orthorhombic Pt<sub>3</sub>Ir<sub>2</sub>W<sub>3</sub> (Amm2) / r2SCAN / magnetic moment per atom 0.0 μB per atom